NiCp2 adsorbed on Al-terminated Ni2Al3(10-11); r2SCAN+rVV10//rev-vdW-DF2 (remark: the same calculation in rev-vdW-DF2 missed its lab check on binding energies); harmonic-oscillator adsorption free energy at 10 Pa, 200 °C: -0.20 eV; harmonic-oscillator adsorption free energy at 10 Pa, 300 °C: 0.09 eV; harmonic-oscillator adsorption free energy at 10 Pa, 400 °C: 0.37 eV
Bi-doped Si3Ge (P-4m2, 3.12% of Ge sites substituted, 3.8×10²⁰ cm⁻³), ordered alloy, periodic array of neutral dopants, at the undoped r2SCAN lattice, no spin-orbit coupling; TASK on r2SCAN geometries (remark: not checked against measurements; the Fermi level is uncertain; the sampled k-points may miss some valleys); EF relative to the CB edge: 0.378 eV
zinc-blende ZnS [F-43m], Au on Zn's site, net spin 2 μB at charge +1 and 1 μB at charge 0; HISS (remark: such values missed their lab check); photon energy of vertical emission on electron capture at charge +1, if radiative: 3.26 eV; optical ionization energy (vertical) for electron detrapping from charge 0: 3.85 eV; vertical emission energy for recombination of a valence band hole with the defect in charge state 0: 0.08 eV; vertical optical ionization energy, hole to the valence band, initial charge state +1: 0.67 eV
gaseous SiMe(NC4H8), name: methyl(pyrrolidino)silicon; G0W0@ωB97X-D3(BJ)//ωB97X-D3(BJ) (remark: not checked against measurements); binding energy of occupied level 14, counted from the highest, with levels of like energy grouped: 22.1 eV; binding energy of occupied level 15, counted from the highest, with levels of like energy grouped: 23.5 eV; binding energy of occupied level 16, counted from the highest, with levels of like energy grouped: 24.3 eV; binding energy of occupied level 17, counted from the highest, with levels of like energy grouped: 28.1 eV
α-Al2O3(0001) hydroxylated to 15.3 bridge-bonded OH per nm², ordered monolayer of the silanetriol C6H7F9O3Si (O-H* + R-Si(OH)3 → O-Si(OH)2R* + H2O, R = 1H,1H,2H,2H-perfluorohexyl), 2.56 molecules per nm², 1 per cell; optB88-vdW on rev-vdW-DF2 geometries (remark: not checked against measurements; the silanes aren't cross-linked); grafting energy per molecule from the vapour onto the ungrafted surface (favourable when negative): -1.08 eV
the reaction Hf(NH)Br4* → HfBr4* + NH* on Hf/N-terminated HfN(100); rev-vdW-DF2 (remark: this method puts whole depositions too far uphill); energy of reaction with all species adsorbed separately: 0.94 eV
boundary self-diffusion in fcc Au along the Σ5 (210)[001] STGB; PBEsol (remark: the same calculation in r2SCAN missed its lab check); Q along [001] (formation + migration): 0.65 eV; Q along [1-20] (formation + migration): 0.64 eV
rutile titania, Os substituting for Ti, net spin 0 μB at charge +4 and 1 μB at charge +3; HISS (remark: an unsure charge correction; depends on the cell's size; such values missed their lab check); E(q = +4, Req of q = +3) − E(q = +4, Req of q = +4): 0.92 eV; Huang–Rhys factor in charge state +4, starting from the geometry of charge state +3: 24; ħω_eff, charge state q = +4, along the +4/+3 configuration coordinate: 31 meV; E(q = +3, Req of q = +4) − E(q = +3, Req of q = +3): 0.92 eV; Huang–Rhys factor in charge state +3, starting from the geometry of charge state +4: 25; ħω_eff, charge state q = +3, along the +4/+3 configuration coordinate: 30 meV